First-principles data

r2SCAN with HSE06 band edges predicts that a Ca_Y center in cubic Y2O3 (8a site, 6-fold coordinated by O, average neighbour distance 2.28 Å, at the chemical potentials giving the lowest formation energy, μ_Ca = -5.31 eV and μ_Y = -8.04 eV referenced to the elements) (remark: not checked against measurements) has an E_f(q = +1, EF = E_VBM) of 1.72 eV, an E_f(q = -1, EF = E_VBM) of 2.58 eV and a defect formation energy E^f for a mid-gap Fermi level of -0.25 eV. transition-state theory on rev-vdW-DF2//r2SCAN+rVV10 gives the reaction FC6H4NH2 → C6H5FN* + H* (by N-H scission) on clean Mo(110) (1.12 nm² supercell, gas pressure 10 Pa) (remark: this method missed its lab check on sticking probabilities) an Arrhenius activation energy referenced to the adsorbed state at 250 °C of 0.72 eV, a log10 of the first-order rate constant for reaction of the adsorbed species, in s⁻¹, at 250 °C of 6.5, a log10 of the back-reaction rate constant in s⁻¹ at 250 °C of 0.8 and a log10 of the reaction probability at 250 °C of 0.0.